MgNiSn2 (space group Cmmm)
functional: r2SCAN
lattice constant a: 4.600 Å
lattice constant b: 11.93 Å
lattice constant c: 3.078 Å
density: 6.297 g/cm³
mean distance to the nearest neighbour: 2.626 Å
shortest distance between two atoms: 2.579 Å

ZnPS3 (space group P-1)
functional: HSE06+D3
lattice constant a: 5.969 Å
lattice constant b: 6.090 Å
lattice constant c: 7.366 Å
density: 2.973 g/cm³
mean distance to the nearest neighbour: 2.069 Å
mean spacing of the layers: 6.724 Å
experiment: ZnPS3 (monoclinic, C2/m): density = 3.18 g/cm³

RhSn2 (space group I4/mcm), As substitutional on Sn (AsSn), 1 in 16
functional: r2SCAN
lattice constant a: 6.393 Å
lattice constant c: 5.728 Å
mean distance from the doped site to its 15 nearest neighbours: 3.207 Å
change in volume per atom: -0.972 %

MgVO2 (space group I41/amd), Zr substituting for V, 1 in 8
functional: r2SCAN
lattice constant a: 6.054 Å
lattice constant c: 8.515 Å
mean distance from the doped site to its 6 nearest neighbours: 2.252 Å
change in volume per atom: 1.568 %

Ag8Cu (space group P-31m)
functional: r2SCAN
lattice constant a: 4.967 Å
lattice constant c: 7.031 Å

Cu10Zn8InSn (space group I4/mmm)
functional: r2SCAN
remark: doubtful: the k-mesh, or the interpolation on it, may be too coarse
lattice constant a: 4.266 Å
lattice constant c: 29.43 Å

CuBC4N4 (copper(I) tetracyanoborate) (space group P-43m), Hg substitutional on B (HgB), 1 in 4
functional: PBEsol
lattice constant a: 5.526 Å
mean distance from the doped site to its 4 nearest neighbours: 2.141 Å
change in volume per atom: 9.003 %

In5Al2N3As4 (space group R3m), P substitutional on As (PAs) (site 4 of 4), 25% P
functional: r2SCAN
lattice constant a: 3.862 Å
lattice constant c: 66.94 Å
mean distance from the doped site to its 4 nearest neighbours: 2.438 Å
change in volume per atom: -1.589 %